DFT results

Task: estimate the TASK on r²SCAN geometries result for Zn$_2$SnO$_4$ (P$_{4122}$) with 6.25% Ga substitution for Zn (1.5×10²¹ cm⁻³) (periodically repeated neutral dopants, site with 6 O neighbors and point symmetry 2, r2SCAN lattice constants of the pristine host, no SOC) (remark: the same calculation in HSE06 missed its lab check; another form is close in energy, and other methods may prefer it).
Answer: BM shift (undoped host, RBA, same electron density n) 1.284 eV, m*$_e$,opt of the undoped host in the RBA at matched carrier density 0.487 mₑ and unscreened ħω_p (undoped host, rigid bands, same electron concentration) 2.09 eV